Simulation summary

With r2SCAN, we obtain for a neutral Ta antisite on the Nb site in Ca3TaNb3N8 (space group No. 166) (supercell size: 30 atoms) a DOS within ~0.4 eV of EF of 0.240 states/eV per atom.
With r2SCAN+D3(BJ)-ATM, we obtain for PtAg3 (space group No. 139) a DOS within ~0.4 eV of EF of 0.262 states/eV per atom.
Calculations on an In atom occupying a Ti lattice site in titanium diselenide (TiSe2) (space group No. 12) (1 in every 12 substituted) with HSEsol yield a DOS within ~0.4 eV of EF of 0.128 states/eV per atom.
Calculations on La3ScO (space group R-3m) with PBEsol yield a DOS within ~0.4 eV of EF of 0.991 states/eV per atom.
Calculations on a Se atom occupying a B lattice site in Sc2TiRh5B2 (space group No. 127) (1 in every 8 substituted) with MS-B86bl yield a DOS within ~0.4 eV of EF of 0.310 states/eV per atom.
Calculations on a Si atom occupying a Co lattice site in delafossite PtCoO2 (1 in every 7 substituted) with r2SCAN+rVV10 yield a DOS within ~0.4 eV of EF of 0.398 states/eV per atom.
With PBEsol, we obtain for a neutral W monovacancy in WAl5 (space group No. 2) (supercell size: 36 atoms) a DOS within ~0.4 eV of EF of 0.300 states/eV per atom.
With vdW-DF3-opt2, we obtain for a neutral B monovacancy in La2Ir5B4 (space group No. 69) (supercell size: 33 atoms) a DOS within ~0.4 eV of EF of 0.227 states/eV per atom.
With SCAN+rVV10, we obtain for YCd3 (space group Immm) a DOS within ~0.4 eV of EF of 0.299 states/eV per atom.
Calculations on La3YSb3Bi (space group No. 71) with PBEsol (remark: doubtful: the average over energy may be far from the value at the Fermi level itself, and can even change the other way) yield a DOS within ~0.4 eV of EF of 0.202 states/eV per atom.
With optB86b-vdW, we obtain for alpha′-Ag3In (remark: doubtful) a DOS within ~0.4 eV of EF of 0.328 states/eV per atom.
Calculations on Mn substituting for Ni (site 4 of 4) in MoNi9Al2 (space group P4/mmm) (11.1% Mn) with LDA yield a DOS within ~0.4 eV of EF of 0.793 states/eV per atom, an electron spin polarization in an energy window around EF of -20.57 %, a net μ_spin per cell of 2.449 μB and a largest local magnetic moment (spin contribution) of 2.384 μB.
With v2-sregTM, we obtain for a La atom occupying an Y lattice site (3-fold site) in Y5Ir2Sb (space group No. 140) (10% La doping) a DOS within ~0.4 eV of EF of 0.881 states/eV per atom.
With PBEsol, we obtain for Ta2WMoS8 (space group No. 156) a DOS within ~0.4 eV of EF of 0.328 states/eV per atom.
With PBEsol, we obtain for a neutral Cu monovacancy in TiCu4ZnAl2 (space group No. 123) (supercell size: 32 atoms) a DOS within ~0.4 eV of EF of 0.428 states/eV per atom.
With r2SCAN, we obtain for a neutral Ge monovacancy in Sc3Ag4Ge2 (space group No. 157) (supercell size: 27 atoms) a DOS within ~0.4 eV of EF of 0.500 states/eV per atom.
With HSE06, we obtain for a Br atom occupying a Se lattice site (5-fold site) in IrIn6Se2S (space group No. 1) (1 in every 6 substituted) (remark: doubtful: the average over energy may be far from the value at the Fermi level itself, and can even change the other way) a DOS within ~0.4 eV of EF of 0.116 states/eV per atom.
Calculations on a Re atom occupying an Au lattice site in NbAu2 (space group No. 191) (16.7% Re doping) with rev-vdW-DF2 yield a DOS within ~0.4 eV of EF of 0.828 states/eV per atom.
With r2SCAN, we obtain for a Nb atom occupying a Ti lattice site (site 2 of 2) in Ti4GaC2As (space group No. 187) (1 in every 16 substituted) a DOS within ~0.4 eV of EF of 0.455 states/eV per atom.
With r2SCAN, we obtain for a neutral Ir monovacancy (site 1 of 2) in WFeIr6 (space group No. 123) (supercell size: 32 atoms) a DOS within ~0.4 eV of EF of 0.665 states/eV per atom, a net μ_spin per cell of 0.000 μB and a largest local magnetic moment (spin contribution) of 3.433 μB.
Calculations on a neutral Ir-on-Cu antisite in IrCuAl2 (space group Fm-3m) (32-atom cell) with PBEsol yield a DOS within ~0.4 eV of EF of 0.326 states/eV per atom.
With PBEsol, we obtain for a K atom occupying a Eu lattice site (8-fold site) in Eu5Bi3 (space group No. 193) (1 in every 20 substituted) a DOS within ~0.4 eV of EF of 3.977 states/eV per atom, an electron spin polarization in an energy window around EF of 98.55 %, a net μ_spin per cell of 136 μB and a largest local magnetic moment (spin contribution) of 7.001 μB.
Calculations on a Bi atom occupying a Zr lattice site in MgZr3N (space group No. 221) (1 in every 24 substituted) with r2SCAN yield a DOS within ~0.4 eV of EF of 0.589 states/eV per atom.
Calculations on a Bi atom occupying an Al lattice site (11-fold site) in Cu2Al3 (space group No. 164) (1 in every 18 substituted) with r2SCAN+SOC yield a DOS within ~0.4 eV of EF of 0.258 states/eV per atom.